Calculated properties

According to rev-vdW-DF2//r2SCAN+rVV10, a restructured bare (001) surface of monoclinic ZrO2 following uptake of 11.2 HBr per nm² (1.07 nm² surface cell) (remark: a rebuilt layer, which a real surface needn't reach) has a ΔE_vac vs. the unmodified surface (referenced to the potential deep in the slab) of 0.80 eV.